monoclinic HfO2, Ti-O pair (Ti_Hf–O_i), charge +1, spin 1/2, about C1 symmetry, nucleus: O with 3 Hf at 2.06 to 2.12 Å and 1 O at 2.22 Å, 2.22 Å from the atom with the most spin / DD-PBE0 on HSE06 geometries / ¹⁷O A_iso: -27.2 MHz / anisotropic ¹⁷O hyperfine coupling constant b (A∥ = a + 2b): -27.5 MHz / ¹⁷O NQCC: -1.58 MHz / Voronoi spin population of the atom: 0.161 electrons
rutile GeO2 (P42/mnm), Tc on Ge's site, charge +2, spin 1/2, about D2h symmetry, nucleus: O with 1 Tc at 1.88 Å and 2 Ge at 1.96 Å, 1.88 Å from the atom with the most spin, mean of 2 alike / r²SCAN on HSE06 geometries (remark: in a test radical the isotropic part was over 25% off the all-electron value) / ¹⁷O A_iso: 1.56 MHz / anisotropic ¹⁷O hyperfine coupling constant b (A∥ = a + 2b): 1.71 MHz
MgO (Fm-3m), Fe on Mg's site, charge 0, spin 2, about C2h symmetry, nucleus: O with 5 Mg at 2.10 to 2.12 Å and 1 Fe at 2.12 Å, 2.12 Å from the atom with the most spin, mean of 2 alike / HSE06 / ¹⁷O A_iso: -9.73 MHz / anisotropic ¹⁷O hyperfine coupling constant b (A∥ = a + 2b): -1.69 MHz / ¹⁷O NQCC: -0.79 MHz / quadrupole asymmetry parameter: 0.25 / Voronoi spin population of the atom: 0.058 electrons / Ns↑ − Ns↓ in the atom's PAW sphere: 0.005 electrons
alpha-Al2O3, Hf-La pair (Hf_Al–La_Al), charge +2, spin 1/2, about C1 symmetry, nucleus: O with 4 Al at 1.88 to 2.23 Å and 1 O at 2.08 Å, with the most spin / PBEsol on HSE06 geometries / ¹⁷O A_iso: -33.7 MHz / anisotropic ¹⁷O hyperfine coupling constant b (A∥ = a + 2b): -64.0 MHz / ¹⁷O NQCC: -5.53 MHz / Voronoi spin population of the atom: 0.398 electrons
baddeleyite (ZrO2), Sn atom occupying a Zr lattice site, charge -1, spin 1/2, about C1 symmetry, nucleus: O with 3 Zr at 2.13 to 2.23 Å and 1 Sn at 2.34 Å, 2.34 Å from the atom with the most spin / PBEsol on HSE06 geometries (remark: this charge is never the stable one) / ¹⁷O A_iso: -38.6 MHz / anisotropic ¹⁷O hyperfine coupling constant b (A∥ = a + 2b): -6.17 MHz / ¹⁷O NQCC: -1.24 MHz / Voronoi spin population of the atom: 0.057 electrons
wurtzite ZnO (P63mc), Ni on Zn's site, charge 0, spin 1, about Cs symmetry, nucleus: O with 4 Zn at 1.97 to 1.98 Å, 4.97 Å from the atom with the most spin, mean of 2 alike / HSE06 / ¹⁷O A_iso: -0.58 MHz / anisotropic ¹⁷O hyperfine coupling constant b (A∥ = a + 2b): -0.21 MHz / ¹⁷O NQCC: -0.12 MHz / Voronoi spin population of the atom: 0.002 electrons / local p-channel spin population (PAW-sphere projection): 0.001 electrons
ZnGaInO4 (P2/m), Al-Li pair (Al_Zn–Li_Zn), Ga and Zn ordered in rows, charge +1, spin 1/2, about C1 symmetry, nucleus: O with 2 Ga at 1.85 to 2.12 Å and 2 Zn at 2.06 to 2.08 Å, 2.6 Å from the atom with the most spin / HSE06 / ¹⁷O A_iso: -9.54 MHz / anisotropic ¹⁷O hyperfine coupling constant b (A∥ = a + 2b): -13.6 MHz / ¹⁷O NQCC: -3.20 MHz / quadrupole asymmetry parameter: 0.46 / Voronoi spin population of the atom: 0.074 electrons / Ns↑ − Ns↓ in the atom's PAW sphere: 0.002 electrons
β-Ga2O3 (C2/m), Sb atom occupying a Ga lattice site, charge +1, spin 1/2, on the Ga site with 6 O at a mean 2.00 Å, about Cs symmetry, nucleus: O with 3 Ga at 1.89 to 2.12 Å and 1 Sb at 2.17 Å, 2.17 Å from the atom with the most spin, mean of 2 alike / PBEsol on HSE06 geometries (remark: this charge is never the stable one) / ¹⁷O A_iso: -83.6 MHz / anisotropic ¹⁷O hyperfine coupling constant b (A∥ = a + 2b): -11.4 MHz / ¹⁷O NQCC: -2.11 MHz / Voronoi spin population of the atom: 0.079 electrons
ZrHfO4 (Pc), Pt atom occupying a Hf lattice site, polar orthorhombic phase, Hf and Zr in alternate (001) planes, charge -1, spin 1/2, about C1 symmetry, nucleus: O with 1 Pt at 2.07 Å, 1 Hf at 2.17 Å and 2 Zr at 2.18 to 2.27 Å, 2.07 Å from the atom with the most spin / r²SCAN on HSE06 geometries (remark: in a test radical the isotropic part was over 25% off the all-electron value) / ¹⁷O A_iso: -11.8 MHz / anisotropic ¹⁷O hyperfine coupling constant b (A∥ = a + 2b): -3.02 MHz
anatase TiO2 (I41/amd), Cr atom occupying a Ti lattice site, charge 0, spin 1, about C2v symmetry, nucleus: O with 2 Ti at 1.90 to 1.96 Å and 1 Cr at 1.95 Å, 1.95 Å from the atom with the most spin, mean of 2 alike / r²SCAN on HSE06 geometries (remark: in a test radical the isotropic part was over 25% off the all-electron value) / ¹⁷O A_iso: -0.82 MHz / anisotropic ¹⁷O hyperfine coupling constant b (A∥ = a + 2b): 1.21 MHz
HfSiO4 (I41/amd), Ti on Hf's site next to a vacancy of O, charge -1, spin 1/2, about Cs symmetry, nucleus: O with 1 Si at 1.68 Å and 2 Hf at 2.13 to 2.21 Å, 4.47 Å from the atom with the most spin / DD-PBE0 on HSE06 geometries / ¹⁷O A_iso: 2.64 MHz / anisotropic ¹⁷O hyperfine coupling constant b (A∥ = a + 2b): 0.35 MHz / ¹⁷O NQCC: -2.57 MHz / Voronoi spin population of the atom: -0.003 electrons
alpha-quartz SiO2 (P3221), C-K pair (C_O–K_i), charge 0, spin 1/2, about C1 symmetry, nucleus: O with 2 Si at 1.61 to 1.62 Å, 2.78 Å from the atom with the most spin / PBEsol on HSE06 geometries / ¹⁷O A_iso: -2.10 MHz / anisotropic ¹⁷O hyperfine coupling constant b (A∥ = a + 2b): -6.21 MHz / ¹⁷O NQCC: -4.86 MHz / Voronoi spin population of the atom: 0.037 electrons
Si2N2O (Cmc21), Al-B pair (Al_Si–B_Si), charge +1, spin 3/2, about C1 symmetry, nucleus: O with 2 Si at 1.60 to 1.64 Å, 4.62 Å from the atom with the most spin / PBEsol on HSE06 geometries / ¹⁷O A_iso: -2.69 MHz / anisotropic ¹⁷O hyperfine coupling constant b (A∥ = a + 2b): -1.99 MHz / ¹⁷O NQCC: -4.51 MHz / Voronoi spin population of the atom: 0.034 electrons
cubic Y2O3, Ge-O pair (Ge_Y–O_i), charge 0, spin 1/2, on the Y site with 6 O at a mean 2.28 Å, about C1 symmetry, nucleus: O with 1 Ge at 1.75 Å and 3 Y at 2.43 to 3.03 Å, 2.19 Å from the atom with the most spin / HSE06 (remark: this charge is never the stable one) / ¹⁷O A_iso: -111 MHz / anisotropic ¹⁷O hyperfine coupling constant b (A∥ = a + 2b): -22.5 MHz / ¹⁷O NQCC: -6.81 MHz / quadrupole asymmetry parameter: 0.34 / Voronoi spin population of the atom: 0.138 electrons / Ns↑ − Ns↓ in the atom's PAW sphere: 0.014 electrons
zircon (ZrSiO4), N-Y pair (N_O–Y_Zr), charge 0, spin 1, about Cs symmetry, nucleus: O with 1 Si at 1.63 Å and 2 Zr at 2.15 to 2.30 Å, 2.6 Å from the atom with the most spin, mean of 2 alike / PBEsol on HSE06 geometries / ¹⁷O A_iso: -7.04 MHz / anisotropic ¹⁷O hyperfine coupling constant b (A∥ = a + 2b): -7.24 MHz / ¹⁷O NQCC: -2.06 MHz / Voronoi spin population of the atom: 0.086 electrons
bixbyite In2O3 (Ia-3), P on O's site, charge +2, spin 1/2, about C1 symmetry, nucleus: O with 1 P at 1.61 Å and 2 In at 2.25 to 2.26 Å, 1.61 Å from the atom with the most spin / PBEsol on HSE06 geometries (remark: this charge is never the stable one) / ¹⁷O A_iso: -5.66 MHz / anisotropic ¹⁷O hyperfine coupling constant b (A∥ = a + 2b): -17.3 MHz / ¹⁷O NQCC: 5.86 MHz / Voronoi spin population of the atom: 0.103 electrons